Computed values

[r2SCAN] Li2CN2 in I4/mmm, at 300 K: lattice thermal conductivity = 23 W/(m K), isotopically pure lattice thermal conductivity = 23 W/(m K), lattice thermal conductivity in 100 nm grains = 15 W/(m K), lattice thermal diffusivity = 10 mm²/s, heat capacity weighted anharmonic linewidth percent of frequency = 1.5
[r2SCAN+U] pyrolusite (MnO₂), at 600 K: lattice thermal conductivity (a) = 19 W/(m K), lattice thermal conductivity (b) = 19 W/(m K)